Computed values

Compound, Symmetry, Theory, Remark, Direction-averaged hole mass mh (harmonic mean) [m₀]
trigonal RbCdIrBr₆, "P312, trigonal", TM, doubtful, 2.525